Calculated properties

With DFT (r2SCAN), we obtain for a V_Si^{0} center in TiSiO4 in F-43m (silicon chemical potential at its upper limit) a formation energy of 14.1 eV.
With r²SCAN+rVV10, we obtain for a V_O^{0} center in barium yttrium oxide Ba7YO8 in Fm-3m (oxygen chemical potential at its upper limit) a formation energy of 6.4 eV.
Calculations on a neutral Mn vacancy in MnGa4 in Im-3m (Mn-rich) with DFT (r2SCAN) yield a formation energy of 2.6 eV.
Calculations on a V_O^{0} center in zinc scandium gallium oxide ZnScGaO4 in R3m (oxygen chemical potential at its upper limit) with DFT (r2SCAN) yield a formation energy of 4.5 eV.
Calculations on a V_Cu^{0} center in Cu2CdGeTe3S in Cm (copper chemical potential at its upper limit) with r²SCAN+rVV10 yield a formation energy of 0.1 eV.
Calculations on a neutral V vacancy in zircon-type ScVO4 in I41/amd (V-rich) with DFT (r2SCAN) yield a formation energy of 12.7 eV.
Calculations on a V_Se^{0} center in Ba2SiSe4 in P21/m (selenium chemical potential at its upper limit) with DFT (r2SCAN) yield a formation energy of 2.6 eV.
With DFT (r2SCAN), we obtain for a neutral K vacancy in KAuO in I4/mmm (K-rich) a formation energy of 3.4 eV.
With DFT (r2SCAN), we obtain for a V_Pd^{0} center in Ti3Pd intermetallic in P4/mmm (palladium chemical potential at its upper limit) a formation energy of 3.3 eV.
Calculations on a neutral C vacancy in Ti3AlC2 in P63/mmc (C-rich) with DFT (r2SCAN) yield a formation energy of 2.8 eV.
Calculations on a V_O^{0} center in Zr3SiO8 in I-42m (oxygen chemical potential at its upper limit) with DFT (r2SCAN) yield a formation energy of 6.3 eV.
Calculations on a V_Zn^{0} center in ilmenite-type ZnGeO3 in R-3 (zinc chemical potential at its upper limit) with DFT (r2SCAN) yield a formation energy of 6.8 eV.
Calculations on a V_Sb^{0} center in lithium platinum antimonide Li2PtSb in F-43m (antimony chemical potential at its upper limit) with DFT (r2SCAN) yield a formation energy of 1.3 eV.
Calculations on a neutral Gd vacancy in GdLu3O6 in Ibca (Gd-rich) with DFT (r2SCAN) yield a formation energy of 13.6 eV.
With DFT (r2SCAN), we obtain for a V_Mg^{0} center in Ca3Mg7Pt4 intermetallic in C2/m (magnesium chemical potential at its upper limit) a formation energy of 1.2 eV.
With DFT (r2SCAN), we obtain for a V_N^{0} center in Ti4AlSiN2 in P-6m2 (nitrogen chemical potential at its upper limit) a formation energy of 4.6 eV.
With DFT (r2SCAN), we obtain for a V_Cu^{0} center in Cu2GaBSe4 in I-4 (copper chemical potential at its upper limit) a formation energy of 0.1 eV.
With DFT (r2SCAN), we obtain for a V_Sr^{0} center in SrAcRh intermetallic in Pnma (strontium chemical potential at its upper limit) a formation energy of 0.8 eV.
With r²SCANh, we obtain for a V_O^{0} center in samarium gold oxide Sm3AuO6 in P-1 (oxygen chemical potential at its upper limit) a formation energy of 2.5 eV.
Calculations on a V_W^{0} center in strontium tungsten nitride SrWN3 in P1 (tungsten chemical potential at its upper limit) with r²SCAN+rVV10 yield a formation energy of 3.6 eV.
Calculations on a V_S^{0} center in zirconium sulfide Zr2S3 in C2/m (sulfur chemical potential at its upper limit) with DFT (r2SCAN) yield a formation energy of 4.0 eV.
Calculations on a V_Cu^{0} center in bismuth copper sulfide BiCu3S4 in Pmn21 (copper chemical potential at its upper limit) with DFT (r2SCAN) yield a formation energy of 0.7 eV.
Calculations on a V_O^{0} center in sodium indium tungsten oxide NaInW2O8 in P2/c (oxygen chemical potential at its upper limit) with DFT (r2SCAN) yield a formation energy of 4.3 eV.
Calculations on a V_S^{0} center in barium praseodymium zinc sulfide BaPr2ZnS5 in I4/mcm (sulfur chemical potential at its upper limit) with DFT (r2SCAN) yield a formation energy of 3.0 eV.